Calculated properties

Within r2SCAN, NbLa2BaN4 (Cmcm) is found to have an interband ε2 (3 eV) of 4.2 and an interband ε2 (5 eV) of 6.5. Within r2SCAN, Al2Ir2Y (I4/mmm) is found to have an interband ε2 (3 eV) of 14 and an interband ε2 (5 eV) of 6.9. Within r2SCAN, PdRhSr2H6 (I4/mmm) is found to have an interband ε2 (3 eV) of 1.7 and an interband ε2 (5 eV) of 2.4. Within r2SCAN, Ni2ScCaAs2 (P6_3/mmc) is found to have an interband ε2 (0.5 eV) of 11, an interband ε2 (0.75 eV) of 6.3, an interband ε2 (1 eV) of 8.8, an interband ε2 (1.25 eV) of 9.0, an interband ε2 (1.5 eV) of 10 and an interband ε2 (2 eV) of 13. Within r2SCAN, Al2Ni7Ca3 (R-3m) is found to have an interband ε2 (3 eV) of 8.1 and an interband ε2 (5 eV) of 4.7. RhZr2Hf (Cmcm) was studied in r2SCAN, where its interband ε2 (3 eV) equals 16 and its interband ε2 (5 eV) equals 10. Cu4Mo (I4/mmm) was studied in r2SCAN, where its interband ε2 (0.5 eV) equals 54, its interband ε2 (0.75 eV) equals 66, its interband ε2 (1 eV) equals 55, its interband ε2 (1.25 eV) equals 30, its interband ε2 (1.5 eV) equals 23 and its interband ε2 (2 eV) equals 21. Within r2SCAN, Ga2Ca3Si2 (Immm) is found to have an interband ε2 (3 eV) of 14 and an interband ε2 (5 eV) of 7.5. Ti2Ge3Si (C222_1) was studied in r2SCAN, where its interband ε2 (3 eV) equals 21 and its interband ε2 (5 eV) equals 17. Within r2SCAN, Zn2PdBa (R-3m) is found to have an interband ε2 (0.5 eV) of 42, an interband ε2 (0.75 eV) of 47, an interband ε2 (1 eV) of 25, an interband ε2 (1.25 eV) of 20, an interband ε2 (1.5 eV) of 14 and an interband ε2 (2 eV) of 9.5. Within r2SCAN, Ir5NbHf6 (Cmmm) is found to have an interband ε2 (0.5 eV) of 69, an interband ε2 (0.75 eV) of 47, an interband ε2 (1 eV) of 33, an interband ε2 (1.25 eV) of 29, an interband ε2 (1.5 eV) of 25 and an interband ε2 (2 eV) of 23. Within r²SCAN+rVV10, ZnInSb2 (I-42d) is found to have an interband ε2 (3 eV) of 6.5 and an interband ε2 (5 eV) of 8.9. Within r²SCAN+rVV10, Bi3AgPt4Ba2 (P-4m2) is found to have an interband ε2 (3 eV) of 9.9 and an interband ε2 (5 eV) of 7.3. Within r2SCAN, VFe6Rh (P4/mmm) is found to have an interband ε2 (3 eV) of 21 and an interband ε2 (5 eV) of 7.3. Within r2SCAN, ZnPtSr3 (P2_1/m) is found to have an interband ε2 (3 eV) of 6.8 and an interband ε2 (5 eV) of 2.8. Within r2SCAN, CaY4Ag5 (P4/mmm) is found to have an interband ε2 (3 eV) of 5.8 and an interband ε2 (5 eV) of 4.6. Within r2SCAN, Ca2Ir4CuGe3 (P-4m2) is found to have an interband ε2 (3 eV) of 12 and an interband ε2 (5 eV) of 5.8. Zn3Au2PtHf3 (P-62m) was studied in r2SCAN, where its interband ε2 (0.5 eV) equals 50, its interband ε2 (0.75 eV) equals 42, its interband ε2 (1 eV) equals 24, its interband ε2 (1.25 eV) equals 18, its interband ε2 (1.5 eV) equals 17 and its interband ε2 (2 eV) equals 25. Sr2Au3GaSn4 (P-4m2) was studied in r2SCAN, where its interband ε2 (0.5 eV) equals 69, its interband ε2 (0.75 eV) equals 31, its interband ε2 (1 eV) equals 20, its interband ε2 (1.25 eV) equals 18, its interband ε2 (1.5 eV) equals 19 and its interband ε2 (2 eV) equals 17. Ni2GdCaP2 (P6_3/mmc) was studied in r2SCAN, where its interband ε2 (3 eV) equals 5.0 and its interband ε2 (5 eV) equals 7.7. Within r2SCAN, Rh2CuIn (Fm-3m) is found to have an interband ε2 (0.5 eV) of 32, an interband ε2 (0.75 eV) of 26, an interband ε2 (1 eV) of 17, an interband ε2 (1.25 eV) of 15, an interband ε2 (1.5 eV) of 17 and an interband ε2 (2 eV) of 19. Within r2SCAN, SnNiSr (P4/nmm) is found to have an interband ε2 (0.5 eV) of 40, an interband ε2 (0.75 eV) of 11, an interband ε2 (1 eV) of 10, an interband ε2 (1.25 eV) of 8.9, an interband ε2 (1.5 eV) of 21 and an interband ε2 (2 eV) of 12. Within r2SCAN, Sn3InMg12 (P4/mmm) is found to have an interband ε2 (3 eV) of 12 and an interband ε2 (5 eV) of 1.7. Tl3Er (Pm-3m) was studied in r2SCAN, where its interband ε2 (0.5 eV) equals 145, its interband ε2 (0.75 eV) equals 54, its interband ε2 (1 eV) equals 42, its interband ε2 (1.25 eV) equals 35, its interband ε2 (1.5 eV) equals 26 and its interband ε2 (2 eV) equals 15. Within r2SCAN, Rh6MgSb4 (P-6m2) is found to have an interband ε2 (3 eV) of 14 and an interband ε2 (5 eV) of 7.9. Within r²SCAN+rVV10, La2CaTe3 (P-3m1) is found to have an interband ε2 (3 eV) of 1.7 and an interband ε2 (5 eV) of 8.5. Within r2SCAN, ZnRh9W2 (P4/mmm) is found to have an interband ε2 (3 eV) of 26 and an interband ε2 (5 eV) of 7.3. CuPdSrSi2 (I-4m2) was studied in r2SCAN, where its interband ε2 (3 eV) equals 9.7 and its interband ε2 (5 eV) equals 6.4. Within r2SCAN, ZnPtSi (Pnma) is found to have an interband ε2 (0.5 eV) of 54, an interband ε2 (0.75 eV) of 52, an interband ε2 (1 eV) of 40, an interband ε2 (1.25 eV) of 30, an interband ε2 (1.5 eV) of 31 and an interband ε2 (2 eV) of 16. BaPdCu5P2 (P4/mmm) was studied in r2SCAN, where its interband ε2 (3 eV) equals 8.9 and its interband ε2 (5 eV) equals 5.4. Within r2SCAN, Nb3Ta2Hf (P4/mmm) is found to have an interband ε2 (0.5 eV) of 91, an interband ε2 (0.75 eV) of 55, an interband ε2 (1 eV) of 28, an interband ε2 (1.25 eV) of 18, an interband ε2 (1.5 eV) of 15 and an interband ε2 (2 eV) of 11. AlPt2Sr2Li (Ibam) was studied in r2SCAN, where its interband ε2 (3 eV) equals 8.7 and its interband ε2 (5 eV) equals 3.8.